PET-MAD-S 1.6 (machine-learned potential) run on Al4Sb3As (R-3m, No. 166), at 1.5 GPa (remark: without LO-TO splitting) finished: highest zone-center phonon = 280 cm⁻¹
DFT (PBEsol) run on LaTiPt2Zn (I-4m2), +2.25% biaxial strain in the (100) plane, other dimensions held (remark: without LO-TO splitting) finished: highest zone-center phonon = 210 cm⁻¹